DFT results

DFT-HSE06 gives the (100) surface of ruarsite (RuAsS) (S termination above Ru, from the bulk band edges) an ionization potential of 6.62 eV.
DFT-r2SCAN gives the (210) surface of KNOF₂ (Pnma) (F termination above N, from the bulk band edges) an ionization potential of 7.45 eV.
DFT-HSE06 predicts that the (101) surface of Cu₂InGaTe₄ (I-42m) (half a plane of In termination above Te, from the bulk band edges) has an ionization potential of 5.22 eV.
r2SCAN+rVV10 gives the (112) surface of Zn₂TeSe (P-4m2) (Zn₂TeSe termination above Zn₂TeSe, from the bulk band edges) an ionization potential of 5.52 eV.
DFT-r2SCAN gives the (010) surface of NaPr2IrO6 (P21/c) (ending in O over O and Pr, from the bulk band edges) (remark: 4f levels left out) an ionization potential of 4.43 eV.
DFT-HSE06 predicts that the (201) surface of BaTe₃ (P-42₁m) (half a plane of Ba termination above 3 Te, from the bulk band edges) has an ionization potential of 4.88 eV.
r2SCAN+rVV10 gives the (101) surface of Cu₂GaAlTe₄ (I-42m) (Te termination above Cu, Te and Al, from the bulk band edges) an ionization potential of 5.37 eV.
DFT-r2SCAN gives the (102) surface of Na₂SrMg(PO₄)₂ (C2/c) (Na (out of Na₂SrMgO₂) termination above O, O, O, P, NaSrMgO₂ (out of Na₂SrMgO₂) and P, from the bulk band edges) an ionization potential of 4.86 eV.
DFT-r2SCAN gives the (001) surface of LiInNb₃Cl₉ (P-1) (Cl termination above In and Cl, from the bulk band edges) an ionization potential of 4.88 eV.
r2SCAN+U gives the (10-11) surface of Mn2TiO6 (P-31m) (ending in O over O and Mn, from the bulk band edges) an ionization potential of 7.52 eV.
DFT-r2SCAN predicts that the (001) surface of RbEr2Cu3S5 (Cmcm) (ending in S over Er, from the bulk band edges) (remark: 4f levels left out) has an ionization potential of 4.35 eV.
DFT-r2SCAN predicts that the (110) surface of AgZn₂GaS₄ (I-42m) (S termination above 2 Zn, from the bulk band edges) has an ionization potential of 6.32 eV.
DFT-HSE06 predicts that the (102) surface of C₇H₆CuMo₂N₄O₇ (P-1) (O (out of OH) termination above O, O, H (out of OH) and MoC₃OH₃, from the bulk band edges) has an ionization potential of 7.62 eV.
DFT-HSE06 predicts that the (11-1) surface of BaSiO₃ (C2/c) (O (out of SiO) termination above O, Si (out of SiO) and O, from the bulk band edges) has an ionization potential of 7.37 eV.
DFT-r2SCAN gives the (001) surface of AgB₄O₆F (C2) (F termination above B, from the bulk band edges) an ionization potential of 7.61 eV.
DFT-HSE06 gives the (001) surface of Sr3WO6 (P21/c) (ending in O over 2 Sr, from the bulk band edges) an ionization potential of 5.44 eV.